Simulation summary

Task: estimate the HISS result for H_i in a-In-Ga-Zn-O (In:Ga:Zn = 2:2:1) (realization no. 4 of the 168-atom cell, electron chemical potential at the CBM, atomic reference ½H2) (remark: a learned potential made the glass; the activation energy is too high, to judge by measurements).
Answer: formation plus migration energy for long-range diffusion, from the lowest-energy site, charge state +1 0.69 eV

Q: What does HSE06 (relaxed in HSE06) give for H interstitial in amorphous In-W-O (In:W = 14:1) (averaged over samples, Fermi level at E_C, chemical potential from ½H2) (remark: a learned potential made the glass; the activation energy is too high, to judge by measurements on In-Ga-Zn oxides)?
A: The formation plus migration energy for long-range diffusion, from the lowest-energy site, charge state +1 is -0.11 eV.

Q: What does HSE06 give for H interstitial in amorphous In-Sn-O (In:Sn = 5:1) (realization no. 1 of the 155-atom cell, electron chemical potential at the CBM, atomic reference ½H2) (remark: a learned potential made the glass; the activation energy is too high, to judge by measurements on In-Ga-Zn oxides)?
A: The formation plus migration energy for long-range diffusion, from the lowest-energy site, charge state +1 is -0.40 eV.

Task: estimate the HISS result for H interstitial in amorphous Ga-Zn-O (Ga:Zn = 1:2) (realization no. 5 of the 156-atom cell, electron chemical potential at the CBM, atomic reference ½H2) (remark: a learned potential made the glass; the activation energy is too high, to judge by measurements).
Answer: formation plus migration energy for long-range diffusion, from the lowest-energy site, charge state +1 1.17 eV

Q: What does HSE06 (relaxed in HSE06) give for H interstitial in amorphous In-Sn-O (In:Sn = 9:1) (realization no. 4 of the 153-atom cell, electron chemical potential at the CBM, atomic reference ½H2) (remark: a learned potential made the glass; the activation energy is too high, to judge by measurements on In-Ga-Zn oxides)?
A: The formation plus migration energy for long-range diffusion, from the lowest-energy site, charge state +1 is -0.23 eV.

Q: What does HISS give for H interstitial in amorphous In-Mg-O (In:Mg = 5:1) (realization no. 6 of the 145-atom cell, electron chemical potential at the CBM, atomic reference ½H2) (remark: a learned potential made the glass; the activation energy is too high, to judge by measurements on In-Ga-Zn oxides)?
A: The formation plus migration energy for long-range diffusion, from the lowest-energy site, charge state +1 is 0.17 eV.

Q: What does HISS give for hydrogen interstitial in a-InGaZnO4 (realization no. 1 of the 168-atom cell, electron chemical potential at the CBM, atomic reference ½H2) (remark: a learned potential made the glass; the activation energy is too high, to judge by measurements)?
A: The formation plus migration energy for long-range diffusion, from the lowest-energy site, charge state +1 is 0.70 eV.

Q: What does r2SCAN give for interstitial H in amorphous In2O3 (in cells of 150 atoms) (realization no. 4 of the 150-atom cell, electron chemical potential at the CBM, atomic reference ½H2) (remark: a learned potential made the glass; the activation energy is too high, to judge by measurements on In-Ga-Zn oxides)?
A: The formation plus migration energy for long-range diffusion, from the lowest-energy site, charge state +1 is -0.48 eV.